Formula & Case & Functional & Remark & Stable charge across the gap of amorphous InGaZn4O7 [e] \\
\hline
complex of one oxygen vacancy and 2 fluorine atoms near the a-HfO$_{2}$/a-InGaZn$_{4}$O$_{7}$ interface & distance from interface 1 into the amorphous InGaZn$_{4}$O$_{7}$: 2.7 Å & r2SCAN & one site in one model; shallow levels aren't counted; includes a wider rearrangement of the stack & 0.00 \\